Calculated properties

Q: What does r2SCAN+D4 give for cubic PtSiS (P213)?
A: The energy of formation is -0.81 eV/atom.

Task: estimate the r2SCAN+rVV10 result for cubic Mg4Pd4GeSb3 (P-43m).
Answer: energy of formation -0.59 eV/atom